Simulation summary

* Na$_{2}$USiO$_{6}$ (#11): DFT (r2SCAN) crystal density 4.78 g/cm3, E$_{hull}$ (compound itself excluded from the hull) 39 meV atom⁻¹, cohesion energy 5.79 eV atom⁻¹; vs measured: Na2USiO6 (I41/acd): density 4.85 g/cm³ (single crystal)
* η-Ti$_{3}$N$_{2}$: DFT (r2SCAN) crystal density 5.11 g/cm3, E$_{hull}$ (compound itself excluded from the hull) 11 meV atom⁻¹, cohesion energy 6.38 eV atom⁻¹, DOS at the Fermi level 0.35 per eV per atom
* SrMnSiO$_{5}$ (#15): DFT (r2SCAN) crystal density 4.53 g/cm3, E$_{hull}$ (compound itself excluded from the hull) 36 meV atom⁻¹, cohesion energy 5.73 eV atom⁻¹
* CsMo35Sb14P28 (P-6): r²SCAN+rVV10 crystal density 6.74 g/cm3, E$_{hull}$ (compound itself excluded from the hull) 51 meV atom⁻¹, cohesion energy 4.97 eV atom⁻¹, DOS at the Fermi level 0.50 per eV per atom
* Tm$_{2}$GeO$_{5}$ (#62): hybrid DFT (HSE06) crystal density 8.15 g/cm3, E$_{hull}$ (compound itself excluded from the hull) 5 meV atom⁻¹
* Ta8SbSe (P4): DFT (r2SCAN) crystal density 14.59 g/cm3, E$_{hull}$ (compound itself excluded from the hull) 92 meV atom⁻¹, cohesion energy 7.03 eV atom⁻¹, DOS at the Fermi level 0.71 per eV per atom
* Lu$_{2}$(CN$_{2}$)$_{3}$ (#12): DFT (r2SCAN) crystal density 5.89 g/cm3, E$_{hull}$ (compound itself excluded from the hull) 17 meV atom⁻¹, cohesion energy 6.37 eV atom⁻¹
* ordered HfRu$_{2}$Sn$_{0.5}$Ge$_{0.5}$ (#123): DFT (r2SCAN) crystal density 12.58 g/cm3, E$_{hull}$ (compound itself excluded from the hull) 13 meV atom⁻¹, cohesion energy 6.31 eV atom⁻¹
* TlAl$_{3}$(BO$_{3}$)$_{4}$ (#155): r²SCAN+rVV10 crystal density 4.86 g/cm3, E$_{hull}$ (compound itself excluded from the hull) -6 meV atom⁻¹, cohesion energy 6.36 eV atom⁻¹
* antifluorite Rh$_{2}$As: DFT (r2SCAN) crystal density 10.11 g/cm3, E$_{hull}$ (compound itself excluded from the hull) -116 meV atom⁻¹, cohesion energy 5.11 eV atom⁻¹, DOS at the Fermi level 0.34 per eV per atom
* MnTi$_{2}$O$_{5}$ (#55): DFT (r2SCAN) crystal density 4.31 g/cm3, E$_{hull}$ (compound itself excluded from the hull) 90 meV atom⁻¹, cohesion energy 6.27 eV atom⁻¹
* Rh2Ti2V2N3 (P-3m1): OFR2 crystal density 7.67 g/cm3, DOS at the Fermi level 0.64 per eV per atom
* Sr$_{3}$Cd$_{2}$As$_{2}$Se$_{2}$ (#166): r²SCAN+rVV10 crystal density 5.31 g/cm3, E$_{hull}$ (compound itself excluded from the hull) 2 meV atom⁻¹, cohesion energy 3.72 eV atom⁻¹
* Y4AlN3 (P63/mmc): DFT (r2SCAN) crystal density 5.05 g/cm3, E$_{hull}$ (compound itself excluded from the hull) 86 meV atom⁻¹, cohesion energy 5.82 eV atom⁻¹, DOS at the Fermi level 0.25 per eV per atom
* Sc$_{3}$HfHgB$_{7}$ (#164): DFT (r2SCAN) crystal density 7.13 g/cm3, E$_{hull}$ (compound itself excluded from the hull) 21 meV atom⁻¹, cohesion energy 6.05 eV atom⁻¹, DOS at the Fermi level 0.30 per eV per atom
* KBa2Pt8 (P3m1): DFT (r2SCAN) crystal density 14.05 g/cm3, E$_{hull}$ (compound itself excluded from the hull) 89 meV atom⁻¹, cohesion energy 5.12 eV atom⁻¹, DOS at the Fermi level 0.50 per eV per atom
* Zn3N2 (Ia-3), no spin: DFT (r2SCAN) crystal density 6.49 g/cm3, cohesion energy 2.83 eV atom⁻¹; vs measured: Zn3N2 (cubic, Ia-3): density 6.22 g/cm³ (298 K)
* Sc$_{4}$GeS$_{2}$ (#63): r²SCAN+rVV10 crystal density 3.90 g/cm3, E$_{hull}$ (compound itself excluded from the hull) 30 meV atom⁻¹, cohesion energy 5.43 eV atom⁻¹, DOS at the Fermi level 0.64 per eV per atom
* Sr4MgSiTe2Se (P63/mmc, hexagonal): r²SCAN+rVV10 crystal density 4.24 g/cm3, cohesion energy 4.02 eV atom⁻¹
* KPO$_{3}$ (#198): BEEF-vdW crystal density 2.17 g/cm3, E$_{hull}$ (compound itself excluded from the hull) 24 meV atom⁻¹; vs measured: KPO3 (phase not stated): density 2.393 g/cm³
* CoNiSb$_{2}$ (#164): DFT (r2SCAN) crystal density 8.90 g/cm3, cohesion energy 3.76 eV atom⁻¹, DOS at the Fermi level 0.475 per eV per atom
* Tm3Ni6Zn2 (Im-3m), no spin: DFT (r2SCAN) crystal density 9.85 g/cm3, DOS at the Fermi level 0.395 per eV per atom
* W$_{12}$FeAl (#65): DFT (r2SCAN) crystal density 17.46 g/cm3, E$_{hull}$ (compound itself excluded from the hull) 54 meV atom⁻¹, cohesion energy 7.40 eV atom⁻¹, DOS at the Fermi level 0.40 per eV per atom
* KNbO$_{3}$ (#13): DFT (r2SCAN) crystal density 3.71 g/cm3, E$_{hull}$ (compound itself excluded from the hull) 41 meV atom⁻¹, cohesion energy 5.90 eV atom⁻¹; vs measured: KNbO3 (perovskite type): density 4.62 g/cm³ (X-ray cell volume)